{"compound": "an α-In2Se3-type monolayer of AlGaSe3 (Se-Al-Se-Ga-Se from the bottom)", "system": "the polar form is the one with its fourfold metal below, uniform polarization reversal at fixed lattice", "method": "r2SCAN meta-GGA", "remark": "not checked against measurements", "ferroelectric switching barrier from the polar form [meV per 5-atom cell]": 3.66, "switching barrier back from the reversed form [meV per 5-atom cell]": 336.37}
{"compound": "Ga2O3 monolayer in the α-In2Se3 structural family", "system": "uniform polarization reversal at fixed lattice", "method": "HSE06 on r2SCAN+rVV10 geometries", "remark": "not checked against measurements; not at this method's own saddle", "ferroelectric switching barrier [meV per 5-atom cell]": 140.91}
{"compound": "single quintuple layer of Al2Se2Te in the α-In2Se3 type with Se-Al-Te-Al-Se atomic sheets from the bottom", "system": "uniform polarization reversal at fixed lattice", "method": "HSE06 on r2SCAN+rVV10 geometries", "remark": "not checked against measurements; not at this method's own saddle", "ferroelectric switching barrier [meV per 5-atom cell]": 58.91}
{"compound": "single quintuple layer of Al2SeTe2 in the α-In2Se3 type with Te-Al-Se-Al-Te atomic sheets from the bottom", "system": "uniform polarization reversal at fixed lattice", "method": "DFT (PBEsol)", "remark": "not checked against measurements; the gap closes away from the polar form, so it's sensitive to the k-mesh", "ferroelectric switching barrier [meV per 5-atom cell]": 169.51}